Relaxed structures from a DFT study of Br on As's site in Al4Sb3As (P-43m)

They can include metastable forms and reference structures, such as a clean host or a free molecule. Learned potentials proposed many of the starting structures, and made any amorphous part.

A periodic cell (Al24As5BrSb18), relaxed in HSE06 with forces of up to 0.10 eV/Å left:
48
Lattice="-6.0351 -6.0351 6.0351 -6.0351 6.0351 6.0351 -6.0351 0 -12.0703" pbc="T T T"
Sb -8.941 0.069 -9.135
Al -7.308 1.398 -7.478
Sb -9.046 -2.902 -6.044
As -5.901 -0.003 -5.981
Sb -8.932 2.849 -6.013
Br -12.032 4.977 -5.991
Al -11.098 -4.276 -5.048
Al -7.452 -1.396 -4.572
Al -10.637 1.4 -4.583
Al -4.457 1.456 -4.458
Sb -6.034 -2.989 -3.02
Sb -12.105 -2.903 -3.004
Sb -9.038 0.02 -2.988
Sb -12.043 2.866 -2.871
Sb -2.767 0.165 -2.766
Al -4.518 -1.407 -1.502
Al -10.574 4.645 -1.522
Al -10.624 -1.411 -1.422
Al -7.473 1.499 -1.438
Al -13.581 1.404 -1.324
As -6.022 -0.015 -0.072
Sb -9.067 -3.016 -0.013
Sb -9.063 3.073 -0.009
As -12.108 -0.028 0.057
Al -4.55 1.419 1.319
Al -7.51 -1.406 1.39
Al -10.655 1.497 1.419
Al -13.612 -1.416 1.488
Al -7.547 4.651 1.496
Sb -15.357 0.172 2.745
Sb -6.091 2.883 2.872
Sb -12.095 -2.992 3
Sb -6.027 -2.886 2.971
Sb -9.091 0.02 2.966
Al -4.349 4.141 4.329
Al -13.67 1.456 4.44
Al -10.687 -1.387 4.549
Al -4.513 -1.355 4.505
Al -7.492 1.396 4.566
Al -7.078 -4.245 4.986
Sb -9.102 -2.889 6.023
As -12.224 0.01 5.96
As -6.045 -0.024 6.026
Sb -9.184 2.864 5.988
Al -7.58 -1.357 7.54
Al -10.811 1.415 7.458
Al -7.73 4.134 7.726
Sb -9.181 0.073 9.107

A periodic cell (Al24As5BrSb18, charge -2), relaxed in HSE06:
48
Lattice="-6.0351 -6.0351 6.0351 -6.0351 6.0351 6.0351 -6.0351 0 -12.0703" pbc="T T T"
Al -7.052 -1.052 -10.337
Sb -9.108 -0.06 -8.974
Al -10.623 -1.568 -7.396
Al -7.615 1.438 -7.404
As -6.224 -0.159 -6.053
As -12.029 0.001 -6.049
Sb -9.109 3.054 -5.908
Sb -9.363 -3.336 -5.82
Al -4.706 1.291 -4.676
Al -7.649 -1.65 -4.58
Al -13.414 -1.496 -4.633
Al -10.676 1.416 -4.5
Al -11.095 -5.116 -4.306
Sb -14.955 0.003 -3.138
Sb -3.049 -0.047 -3.12
Sb -6.038 -3.033 -2.958
Sb -9.075 -0.063 -2.988
Sb -12.112 -3.063 -2.897
Sb -12.118 2.945 -2.873
Al -7.474 1.474 -1.507
Al -10.643 -1.481 -1.356
Al -4.474 -1.484 -1.441
Al -7.494 -4.546 -1.345
Al -13.629 1.415 -1.318
Al -10.626 4.483 -1.342
As -5.959 0.05 -0.14
Sb -9.058 -2.997 0.142
As -12.09 -0.002 0.078
Sb -8.998 2.967 0.078
Al -7.345 -1.341 1.389
Al -4.506 1.374 1.362
Al -7.394 4.62 1.43
Al -10.598 1.419 1.542
Al -13.52 -1.428 1.568
Sb -5.995 2.897 2.889
Sb -11.982 -3.034 3.012
Sb -6.012 -2.974 2.965
Sb -8.997 -0.038 3.086
Sb -15.093 -0.034 3.191
Al -8.623 -3.486 3.361
Al -7.472 1.521 4.633
Al -10.549 -1.51 4.697
Sb -8.898 -3.134 6.026
As -11.978 0.083 6.06
Sb -8.778 3.259 6.186
Al -10.495 1.587 7.453
Al -10.42 -1.632 10.32
Br -12.029 -0.024 10.983

A periodic cell (Al24As5BrSb18), relaxed in HSE06:
48
Lattice="-6.0351 -6.0351 6.0351 -6.0351 6.0351 6.0351 -6.0351 0 -12.0703" pbc="T T T"
Al -10.458 4.384 -7.638
Al -7.454 1.417 -7.483
Sb -9.008 -2.968 -6.081
As -6 -0.001 -6.047
Sb -8.987 2.986 -6.008
Al -7.458 -1.429 -4.6
Al -10.601 1.449 -4.585
Al -4.581 1.467 -4.607
Al -10.469 -4.387 -4.455
Sb -12.099 -2.979 -2.992
Sb -6.047 -3.015 -3.024
Sb -15.065 0.016 -3.035
Sb -9.052 -0.019 -3.024
Sb -3.032 0.007 -3.034
Sb -12.033 2.99 -2.978
Al -4.614 -1.431 -1.472
Al -7.487 1.45 -1.477
Al -10.623 -1.434 -1.434
Al -13.497 1.432 -1.429
Al -10.594 4.599 -1.439
Sb -9.054 -3 -0.004
As -12.054 0.012 0.026
As -6.044 0.007 -0.035
Sb -9.053 3.001 -0.003
Al -7.478 -1.436 1.427
Al -4.605 1.431 1.417
Al -7.503 4.598 1.427
Al -13.485 -1.428 1.459
Al -10.617 1.451 1.474
Sb -12.062 -3.016 3.016
Sb -6.002 -2.985 2.981
Sb -15.07 0.008 3.018
Sb -9.048 -0.018 3.015
Sb -3.04 0.017 3.024
Sb -6.065 2.992 2.967
Al -7.626 -4.4 4.455
Al -10.637 -1.436 4.588
Al -4.602 -1.42 4.596
Al -13.524 1.466 4.601
Al -7.495 1.451 4.573
As -12.098 -0.008 6.032
As -6.032 0.049 6.028
Sb -9.115 2.985 5.998
Br -6.049 5.979 6.016
Sb -9.088 -2.97 6.071
Al -7.461 -1.415 7.462
Al -10.648 1.413 7.47
Al -7.65 4.379 7.636

A periodic cell (Al24As5BrSb18, charge -1, net moment 1 μB), relaxed in HSE06:
48
Lattice="-6.0351 -6.0351 6.0351 -6.0351 6.0351 6.0351 -6.0351 0 -12.0703" pbc="T T T"
Sb -8.944 0.101 -9.153
Al -7.304 1.445 -7.522
Sb -9.024 -2.853 -6.031
As -5.902 0.036 -6.019
Sb -8.92 2.882 -6.014
Al -11.023 -4.324 -5.027
Al -7.418 -1.362 -4.597
Al -10.615 1.416 -4.59
Al -4.457 1.464 -4.484
Sb -6.029 -2.969 -3.023
Sb -12.049 -2.872 -3.02
Sb -9.02 0.031 -2.994
Sb -12.024 2.899 -2.897
Sb -2.79 0.208 -2.787
Al -4.514 -1.382 -1.524
Al -7.466 1.527 -1.456
Al -10.56 4.678 -1.538
Al -10.614 -1.383 -1.411
Al -13.566 1.459 -1.321
As -6.019 0.009 -0.089
Sb -9.049 -2.985 -0.01
Sb -9.059 3.096 -0.021
As -12.087 0.016 0.057
Al -4.537 1.45 1.283
Al -7.481 -1.391 1.396
Al -10.636 1.522 1.427
Al -13.586 -1.381 1.489
Al -7.557 4.667 1.51
Sb -15.309 0.204 2.757
Sb -6.077 2.889 2.854
Sb -12.072 -2.965 2.993
Sb -6.05 -2.882 3.011
Sb -9.084 0.028 2.967
Al -4.333 4.151 4.314
Al -4.506 -1.337 4.5
Al -13.644 1.464 4.462
Al -10.68 -1.365 4.573
Al -7.492 1.423 4.561
Al -7.036 -4.342 5.05
Sb -9.07 -2.867 5.995
As -12.21 0.026 5.995
As -6.036 0.007 6.02
Sb -9.208 2.87 5.99
Br -6.101 4.937 5.959
Al -7.56 -1.343 7.54
Al -10.813 1.434 7.499
Al -7.748 4.142 7.725
Sb -9.154 0.099 9.118

A periodic cell (Al24As5BrSb18, charge +2), relaxed in DD-RSH-CAM:
48
Lattice="-6.0351 -6.0351 6.0351 -6.0351 6.0351 6.0351 -6.0351 0 -12.0703" pbc="T T T"
Al -7.464 1.434 -7.455
Sb -9.005 -2.986 -6.097
As -6.027 0.005 -6.022
Sb -9.018 3.002 -5.984
Al -7.471 -1.437 -4.58
Al -10.611 1.419 -4.592
Al -4.591 1.47 -4.592
Al -10.397 -4.369 -4.378
Sb -3.051 -0.053 -3.053
Sb -15.053 0.058 -3.05
Sb -12.115 -2.984 -2.984
Sb -9.051 -0.007 -3.022
Sb -12.005 3.004 -3.002
Sb -6.032 3.017 -3.017
Al -4.639 -1.435 -1.452
Al -7.498 1.463 -1.467
Al -10.598 -1.441 -1.437
Al -13.468 1.433 -1.439
Al -10.619 4.602 -1.413
Sb -9.051 -3.025 -0.005
As -12.034 0.01 0.007
As -6.069 0.007 -0.016
Sb -9.054 3.018 -0.006
Al -13.464 -1.435 1.438
Al -7.503 -1.443 1.432
Al -4.633 1.436 1.423
Al -7.483 4.6 1.402
Al -10.604 1.464 1.46
Al -1.651 -1.646 1.636
Sb -5.99 -2.989 2.979
Sb -15.047 -0.052 3.042
Sb -9.054 -0.007 3.013
Sb -3.048 0.061 3.034
Sb -12.075 3.016 3.006
Sb -6.093 3.003 2.987
Al -7.683 -4.395 4.388
Al -10.628 -1.441 4.569
Al -4.598 -1.431 4.594
Al -7.488 1.42 4.579
Al -13.509 1.466 4.587
As -12.072 0.001 6.013
As -6.033 0.01 6.029
Sb -9.088 3 5.969
Br -6.038 6.019 6.017
Sb -9.09 -2.989 6.083
Al -10.639 1.434 7.448
Al -7.467 -1.431 7.464
Al -10.427 -1.636 10.426

A periodic cell (Al24As5BrSb18, charge +1, net moment 1 μB), relaxed in DD-RSH-CAM:
48
Lattice="-6.0351 -6.0351 6.0351 -6.0351 6.0351 6.0351 -6.0351 0 -12.0703" pbc="T T T"
Al -8.354 -2.297 -9.737
Sb -9.082 0.097 -9.004
Al -10.638 -1.343 -7.444
Al -7.447 1.457 -7.446
Br -11.905 -5.863 -6.162
Sb -8.982 -2.948 -6.131
As -12.103 0.03 -5.978
As -6.018 0.025 -5.997
Sb -9.027 3.024 -5.991
Al -13.525 -1.416 -4.553
Al -7.465 -1.434 -4.57
Al -10.625 1.448 -4.577
Al -4.565 1.476 -4.572
Al -10.426 -4.381 -4.493
Sb -12.08 -2.993 -2.999
Sb -6.021 -3.004 -3.006
Sb -9.047 0.007 -3.015
Sb -3.015 -0.015 -3.008
Sb -15.041 0.126 -3.038
Sb -11.996 3.01 -2.968
Sb -6.017 3.011 -2.992
Al -16.455 -1.546 -1.622
Al -10.584 -1.448 -1.428
Al -4.622 -1.407 -1.421
Al -13.394 1.428 -1.394
Al -7.5 1.472 -1.446
Al -10.627 4.631 -1.409
Sb -9.024 -3.016 0.011
As -6.065 0.031 0.008
Sb -9.074 3.025 0.004
As -12.023 -0.047 0.063
Al -4.615 1.458 1.443
Al -7.503 4.58 1.433
Al -13.481 -1.456 1.484
Al -7.479 -1.433 1.457
Al -10.606 1.45 1.476
Sb -5.918 -2.951 2.971
Sb -15.074 -0.011 3.023
Sb -9.03 0.014 3.036
Sb -6.066 3.032 3.024
Al -7.587 -4.362 4.401
Al -10.611 -1.44 4.582
Al -13.506 1.456 4.588
Al -7.472 1.451 4.622
As -12.109 -0.047 6.013
Sb -9.094 3.007 5.984
Sb -9.057 -2.989 6.082
Al -10.655 1.422 7.39

A periodic cell (Al24As5BrSb18, net moment 2 μB), relaxed in DD-RSH-CAM:
48
Lattice="-6.0351 -6.0351 6.0351 -6.0351 6.0351 6.0351 -6.0351 0 -12.0703" pbc="T T T"
Al -7.441 1.427 -7.508
As -6.01 0.014 -6.06
Sb -9.021 -2.953 -6.044
Sb -8.995 2.95 -5.998
Al -7.453 -1.414 -4.602
Al -10.622 1.409 -4.587
Al -4.59 1.473 -4.613
Al -10.527 -4.397 -4.464
Sb -6.055 -3.005 -3.018
Sb -12.085 -2.933 -2.963
Sb -9.051 -0.013 -3.021
Sb -3.043 0.015 -3.046
Sb -12.033 2.947 -2.96
Al -4.609 -1.431 -1.474
Al -7.499 1.484 -1.492
Al -10.612 4.607 -1.454
Al -10.628 -1.397 -1.403
Al -13.524 1.432 -1.385
As -6.059 0.022 -0.069
Sb -9.06 -2.998 -0.006
Sb -9.07 3.017 -0.012
As -12.067 0.033 0.053
Al -7.488 -1.41 1.398
Al -4.598 1.415 1.363
Al -7.513 4.59 1.434
Al -13.514 -1.421 1.461
Al -10.62 1.479 1.481
Sb -6.085 2.928 2.929
Sb -12.07 -3.004 2.998
Sb -6.021 -2.94 2.96
Sb -15.08 0.026 3.026
Sb -9.067 -0.022 3.01
Sb -3.011 0.019 2.981
Al -7.617 -4.385 4.431
Al -4.44 4.299 4.408
Al -10.664 -1.426 4.589
Al -4.581 -1.427 4.579
Al -7.5 1.411 4.575
Al -13.53 1.469 4.602
Br -6.152 5.491 5.91
Sb -9.095 -2.959 6.042
As -12.115 0.002 6.047
As -6.042 -0.001 6.029
Sb -9.149 2.93 5.99
Al -7.493 -1.428 7.487
Al -10.69 1.41 7.495
Al -7.667 4.291 7.64
Sb -9.073 0.02 9.074

A periodic cell (Al24As5BrSb18, charge -2), relaxed in DD-RSH-CAM:
48
Lattice="-6.0351 -6.0351 6.0351 -6.0351 6.0351 6.0351 -6.0351 0 -12.0703" pbc="T T T"
Al -7.051 -1.051 -10.344
Sb -9.108 -0.064 -8.977
Al -10.622 -1.569 -7.392
Al -7.618 1.438 -7.405
As -6.226 -0.16 -6.056
As -12.028 0.002 -6.051
Sb -9.111 3.056 -5.905
Sb -9.368 -3.339 -5.814
Al -4.707 1.286 -4.679
Al -7.649 -1.652 -4.583
Al -13.411 -1.496 -4.635
Al -10.678 1.416 -4.5
Al -11.097 -5.118 -4.314
Sb -14.955 0.003 -3.138
Sb -3.047 -0.047 -3.117
Sb -6.037 -3.032 -2.958
Sb -9.074 -0.065 -2.988
Sb -12.109 -3.065 -2.899
Sb -12.122 2.946 -2.875
Al -7.474 1.476 -1.508
Al -10.644 -1.481 -1.355
Al -4.474 -1.485 -1.438
Al -7.494 -4.545 -1.344
Al -13.632 1.416 -1.316
Al -10.627 4.484 -1.342
As -5.959 0.053 -0.143
Sb -9.059 -2.997 0.147
As -12.091 -0.001 0.077
Sb -8.998 2.968 0.081
Al -7.34 -1.34 1.388
Al -4.505 1.373 1.36
Al -7.391 4.622 1.43
Al -10.599 1.417 1.542
Al -13.518 -1.426 1.569
Sb -5.995 2.896 2.89
Sb -11.976 -3.034 3.011
Sb -6.012 -2.978 2.97
Sb -8.996 -0.042 3.087
Sb -15.095 -0.031 3.19
Al -8.624 -3.486 3.358
Al -7.473 1.521 4.635
Al -10.549 -1.51 4.704
Sb -8.891 -3.14 6.023
As -11.977 0.085 6.06
Sb -8.775 3.261 6.19
Al -10.495 1.587 7.452
Al -10.424 -1.627 10.324
Br -12.034 -0.02 10.978

A periodic cell (Al24As5BrSb18), relaxed in DD-RSH-CAM:
48
Lattice="-6.0351 -6.0351 6.0351 -6.0351 6.0351 6.0351 -6.0351 0 -12.0703" pbc="T T T"
Al -10.459 4.385 -7.637
Al -7.453 1.417 -7.482
Sb -9.008 -2.968 -6.081
As -6 -0.001 -6.047
Sb -8.987 2.986 -6.008
Al -7.458 -1.429 -4.601
Al -10.602 1.448 -4.585
Al -4.582 1.466 -4.608
Al -10.47 -4.388 -4.456
Sb -12.099 -2.979 -2.992
Sb -6.047 -3.015 -3.024
Sb -15.065 0.016 -3.036
Sb -9.052 -0.019 -3.024
Sb -3.032 0.007 -3.034
Sb -12.033 2.99 -2.978
Al -4.614 -1.43 -1.471
Al -7.486 1.449 -1.476
Al -10.624 -1.433 -1.433
Al -13.497 1.431 -1.428
Al -10.595 4.6 -1.438
Sb -9.054 -3 -0.004
As -12.054 0.012 0.026
As -6.044 0.007 -0.035
Sb -9.053 3.001 -0.003
Al -7.478 -1.435 1.426
Al -4.605 1.431 1.417
Al -7.502 4.599 1.426
Al -13.484 -1.427 1.458
Al -10.618 1.45 1.473
Sb -12.062 -3.016 3.016
Sb -6.002 -2.985 2.981
Sb -15.07 0.008 3.018
Sb -9.048 -0.018 3.015
Sb -3.04 0.017 3.024
Sb -6.065 2.992 2.967
Al -7.625 -4.401 4.456
Al -10.638 -1.435 4.589
Al -4.603 -1.419 4.597
Al -13.523 1.465 4.601
Al -7.494 1.45 4.574
As -12.098 -0.008 6.032
As -6.032 0.049 6.028
Sb -9.115 2.984 5.998
Br -6.049 5.979 6.016
Sb -9.088 -2.97 6.071
Al -7.46 -1.415 7.461
Al -10.649 1.412 7.47
Al -7.649 4.38 7.635

A periodic cell (Al24As5BrSb18, charge -1, net moment 1 μB), relaxed in DD-RSH-CAM:
48
Lattice="-6.0351 -6.0351 6.0351 -6.0351 6.0351 6.0351 -6.0351 0 -12.0703" pbc="T T T"
Sb -8.95 0.097 -9.15
Al -7.302 1.442 -7.523
Sb -9.026 -2.857 -6.022
As -5.899 0.04 -6.022
Sb -8.914 2.885 -6.012
Al -11.03 -4.329 -5.032
Al -7.412 -1.362 -4.601
Al -10.619 1.418 -4.594
Al -4.452 1.459 -4.485
Sb -6.034 -2.972 -3.018
Sb -12.041 -2.875 -3.019
Sb -9.022 0.025 -3.002
Sb -12.022 2.903 -2.894
Sb -2.785 0.212 -2.785
Al -4.516 -1.376 -1.527
Al -7.467 1.524 -1.462
Al -10.556 4.68 -1.533
Al -10.616 -1.379 -1.407
Al -13.565 1.459 -1.317
As -6.018 0.014 -0.092
Sb -9.051 -2.988 -0.012
Sb -9.056 3.089 -0.017
As -12.089 0.019 0.062
Al -4.538 1.453 1.281
Al -7.481 -1.387 1.387
Al -10.637 1.521 1.432
Al -13.585 -1.376 1.496
Al -7.559 4.674 1.505
Sb -15.315 0.21 2.758
Sb -6.084 2.894 2.854
Sb -12.067 -2.97 2.989
Sb -6.062 -2.884 3.006
Sb -9.077 0.027 2.971
Al -4.339 4.154 4.319
Al -4.512 -1.347 4.503
Al -13.647 1.46 4.462
Al -10.685 -1.362 4.572
Al -7.488 1.425 4.568
Al -7.039 -4.342 5.044
Sb -9.071 -2.869 5.985
As -12.21 0.031 5.994
As -6.036 0.001 6.021
Sb -9.209 2.875 5.989
Br -6.085 4.936 5.973
Al -7.557 -1.352 7.536
Al -10.815 1.435 7.498
Al -7.741 4.148 7.718
Sb -9.15 0.097 9.114

A periodic cell (Al24As5BrSb18, charge +1, net moment 1 μB), relaxed in HSE06:
48
Lattice="-6.0351 -6.0351 6.0351 -6.0351 6.0351 6.0351 -6.0351 0 -12.0703" pbc="T T T"
Al -7.663 -1.555 -10.419
Sb -9.081 0.106 -9.003
Al -10.596 -1.42 -7.483
Al -7.434 1.427 -7.373
As -12.024 0.031 -6.067
Sb -9.029 -2.99 -6.048
As -5.981 -0.044 -5.997
Sb -8.994 3.008 -5.959
Br -12.188 -5.868 -5.869
Al -13.478 -1.352 -4.599
Al -7.468 -1.443 -4.553
Al -10.615 1.454 -4.598
Al -4.581 1.455 -4.562
Al -10.51 -4.377 -4.386
Sb -15.039 0.097 -3.05
Sb -9.056 0.015 -3.021
Sb -3.006 -0.008 -3.006
Sb -12.023 3.026 -2.992
Sb -12.145 -2.947 -2.938
Al -15.778 -2.289 -2.305
Al -4.598 -1.458 -1.471
Al -7.48 1.448 -1.459
Al -10.594 -1.426 -1.427
Al -13.48 1.455 -1.415
Al -10.582 4.578 -1.408
Sb -9.064 -3.022 0.019
As -12.024 0.029 0.022
As -6.05 -0.044 -0.046
Sb -9.009 3.02 0.016
Al -7.496 -1.441 1.441
Al -4.673 1.423 1.413
Al -7.461 4.629 1.427
Al -13.473 -1.406 1.451
Al -10.586 1.465 1.465
Sb -12.071 -3.002 3.024
Sb -5.998 -2.981 3.01
Sb -15.074 -0.012 3.037
Sb -9.036 0.007 3.032
Sb -12.067 2.997 3.021
Sb -6.088 3.005 2.974
Al -7.667 -4.359 4.484
Al -10.623 -1.429 4.581
Al -13.524 1.473 4.599
Al -7.458 1.452 4.591
As -12.069 0.027 6.014
Sb -9.053 3.028 6.009
Sb -9.104 -2.94 6.135
Al -10.633 1.46 7.462

A periodic cell (Al24As5BrSb18), relaxed in DD-RSH-CAM:
48
Lattice="-6.0351 -6.0351 6.0351 -6.0351 6.0351 6.0351 -6.0351 0 -12.0703" pbc="T T T"
Sb -8.938 0.066 -9.135
Al -7.312 1.4 -7.476
Sb -9.034 -2.899 -6.042
As -5.895 0.002 -5.982
Sb -8.936 2.85 -6.005
Br -12.044 4.99 -6.001
Al -11.092 -4.268 -5.055
Al -7.443 -1.391 -4.573
Al -10.636 1.395 -4.582
Al -4.459 1.452 -4.459
Sb -6.034 -2.988 -3.016
Sb -12.098 -2.908 -3.003
Sb -9.036 0.014 -2.984
Sb -12.037 2.871 -2.875
Sb -2.762 0.184 -2.76
Al -4.514 -1.404 -1.508
Al -10.568 4.652 -1.523
Al -10.626 -1.414 -1.418
Al -7.472 1.496 -1.439
Al -13.578 1.406 -1.329
As -6.02 -0.019 -0.075
Sb -9.065 -3.018 -0.011
Sb -9.063 3.073 -0.009
As -12.107 -0.027 0.058
Al -4.55 1.412 1.321
Al -7.505 -1.408 1.39
Al -10.657 1.497 1.419
Al -13.615 -1.41 1.49
Al -7.553 4.655 1.5
Sb -15.368 0.182 2.732
Sb -6.092 2.881 2.869
Sb -12.096 -2.989 2.998
Sb -6.028 -2.895 2.975
Sb -9.091 0.017 2.962
Al -4.356 4.135 4.338
Al -13.675 1.449 4.435
Al -10.692 -1.381 4.55
Al -4.511 -1.358 4.506
Al -7.493 1.394 4.564
Al -7.075 -4.254 5.003
Sb -9.11 -2.886 6.022
As -12.234 0.012 5.959
As -6.046 -0.025 6.025
Sb -9.187 2.86 5.985
Al -7.578 -1.361 7.543
Al -10.811 1.407 7.457
Al -7.727 4.13 7.719
Sb -9.182 0.069 9.111

A periodic cell (Al24As5BrSb18, charge +1, net moment 1 μB), relaxed in DD-RSH-CAM:
48
Lattice="-6.0351 -6.0351 6.0351 -6.0351 6.0351 6.0351 -6.0351 0 -12.0703" pbc="T T T"
Al -7.657 -1.546 -10.425
Sb -9.079 0.111 -9.004
Al -10.593 -1.419 -7.486
Al -7.433 1.426 -7.367
As -12.022 0.032 -6.07
Sb -9.031 -2.992 -6.048
As -5.98 -0.046 -5.995
Sb -8.996 3.011 -5.957
Br -12.185 -5.872 -5.873
Al -7.469 -1.444 -4.554
Al -13.476 -1.348 -4.601
Al -10.618 1.454 -4.598
Al -4.581 1.454 -4.561
Al -10.519 -4.382 -4.392
Sb -9.058 0.015 -3.022
Sb -3.004 -0.007 -3.004
Sb -15.041 0.099 -3.049
Sb -12.025 3.029 -2.993
Sb -12.15 -2.948 -2.938
Al -15.776 -2.29 -2.307
Al -4.598 -1.458 -1.471
Al -7.479 1.446 -1.458
Al -10.594 -1.428 -1.428
Al -13.479 1.456 -1.414
Al -10.581 4.578 -1.407
Sb -9.065 -3.023 0.019
As -12.023 0.029 0.02
As -6.051 -0.046 -0.046
Sb -9.008 3.019 0.017
Al -7.496 -1.442 1.441
Al -4.678 1.422 1.413
Al -7.46 4.632 1.426
Al -13.471 -1.403 1.45
Al -10.586 1.463 1.465
Sb -12.072 -3.002 3.024
Sb -5.998 -2.982 3.012
Sb -15.077 -0.011 3.035
Sb -9.035 0.007 3.033
Sb -12.067 2.995 3.02
Sb -6.09 3.008 2.976
Al -7.661 -4.363 4.494
Al -10.622 -1.431 4.582
Al -13.525 1.472 4.598
Al -7.458 1.453 4.594
As -12.069 0.027 6.012
Sb -9.052 3.03 6.01
Sb -9.103 -2.941 6.14
Al -10.635 1.461 7.461

A periodic cell (Al24As5BrSb18, charge +1, atomic moments summing to 0.3 μB), relaxed in r2SCAN+rVV10:
48
Lattice="-6.0351 -6.0351 6.0351 -6.0351 6.0351 6.0351 -6.0351 0 -12.0703" pbc="T T T"
Al -7.463 1.456 -7.48
Sb -9.03 -2.969 -6.128
As -6.011 0.061 -6.044
Sb -9.027 3.028 -6.013
Al -7.471 -1.424 -4.658
Al -10.615 1.456 -4.595
Al -4.58 1.508 -4.627
Al -9.754 -3.716 -3.739
Sb -9.072 -0.027 -3.053
Sb -3.079 -0.041 -3.081
Sb -12.14 -2.965 -3.009
Sb -6.098 -3.017 -3.027
Sb -15.052 0.041 -3.033
Sb -12.044 3.033 -3.02
Al -4.661 -1.435 -1.478
Al -7.519 1.452 -1.489
Al -10.67 -1.42 -1.444
Al -13.476 1.454 -1.427
Al -10.643 4.619 -1.423
Sb -9.045 -3.012 -0.064
As -6.07 0.013 -0.031
As -12.045 0.058 0.032
Sb -9.071 3.021 -0.018
Al -13.475 -1.411 1.43
Al -7.512 -1.441 1.41
Al -4.619 1.428 1.407
Al -7.497 4.593 1.404
Al -10.624 1.501 1.477
Sb -12.076 -3.015 3.004
Sb -6.032 -3.005 2.988
Sb -15.062 -0.069 3.043
Sb -9.066 0.002 3.002
Sb -3.04 0.043 3.018
Sb -6.105 2.98 2.965
Al -7.655 -4.488 4.417
Al -4.45 4.412 4.387
Al -10.629 -1.446 4.569
Al -4.621 -1.423 4.583
Al -13.5 1.385 4.598
Al -7.505 1.428 4.576
Br -6.161 5.917 5.898
As -6.036 0.035 6.021
Sb -9.131 2.988 5.963
Sb -9.07 -3.01 6.052
As -12.043 -0.026 6.055
Al -7.468 -1.419 7.441
Al -10.64 1.423 7.479
Al -7.679 4.418 7.59
